Calculated properties

We ran rev-vdW-DF2 on CH3OH adsorbed on the MeCp-precovered Ru(0001) surface (1.9 MeCp/nm²) (slab area 1.59 × 10⁻¹⁴ cm² per cell) and found that its total net Bader charge summed over the adsorbate atoms is -0.04 e, its adsorption-induced work function shift Δφ is -0.23 eV and its highest harmonic wavenumber of the adsorbate is 3343 cm-1.